Compound & Symmetry & Case & Theory & Remark & Result & experimental value \\
\hline
rhombohedral MoSTe & R3m & biaxially strained by +2.4% in the (0001) plane, cell otherwise fixed & GW (G₀W₀@PBEsol) & - & calculated band gap 0.62 eV & - \\
monoclinic CoSc$_{3}$BC$_{3}$ & Cm & uniaxial strain ε = -0.75% along [100] & LDA & - & density of states within about 0.2 eV of the Fermi level 0.484 states/eV per atom; energy relative to the unstrained cell 0.670 meV/atom; uniaxial stress, positive in tension -2.139 GPa & - \\
tetragonal Al$_{3}$Zn$_{2}$Ni$_{5}$ & P4/mmm & - & PBEsol & doubtful: it includes the strain energy of another functional's geometry & formation energy -0.50 eV/atom & - \\
trigonal In$_{9}$ScLa$_{2}$ & P-3m1 & - & PBEsol & - & density of states within about 0.4 eV of the Fermi level 0.478 states/eV per atom & - \\
corundum-type In2O3 & R-3c & - & LAK & - & mean electron effective mass 0.19 m_e & In2O3 (Ia-3): electron mass 0.3 m_e (density-of-states) \\
rhombohedral Nb$_{2}$TaN$_{3}$ & R32 & -1% isotropic strain within the (0001) plane & PBEsol & - & calculated band gap 0.00 eV & - \\
rhombohedral NiCoFe$_{2}$ & R-3m & - & PET-OMat-S (machine-learned potential) & - & formation energy 0.02 eV/atom & - \\
tetragonal GaZn$_{4}$Ni$_{5}$ & P4/m & - & PET-OMat-S (machine-learned potential) & - & volume 12.1 Å³/atom & - \\
wurtzite lithium chloride & - & pressure: 4 GPa & PBE & - & change in volume -11.74 % & - \\
PtNiGe3 & P3m1 & - & SevenNet-0 (machine-learned potential) & - & lowest optical phonon at the zone centre (negative if imaginary) 30.97 cm⁻¹ & - \\
rhombohedral InScH$_{2}$F$_{2}$ & R3m & - & vdW-DF-cx & - & calculated smallest direct gap 1.470 eV & - \\
monoclinic Ga$_{7}$SbAs$_{8}$ & Pm & - & MACE-MPA-0 (machine-learned potential) & - & volume 24.6 Å³/atom & - \\
orthorhombic Fe$_{2}$NbZr & Amm2 & - & BLYP & - & formation energy -0.08 eV/atom & - \\
rhombohedral Al$_{2}$Cu$_{4}$AgNi & R3m & - & PET-OMat-S (machine-learned potential) & - & volume 13.0 Å³/atom & - \\
monoclinic SnTi$_{3}$Na$_{8}$O$_{12}$ & C2 & pressure: 2 GPa & PBEsol & - & calculated band gap 3.03 eV & - \\
hexagonal Co$_{7}$Tm$_{2}$B$_{3}$ & P6/mmm & - & PBE & - & lattice constant a 4.979 Å; lattice constant c 12.75 Å & a = 5.002 Å (298 K) \\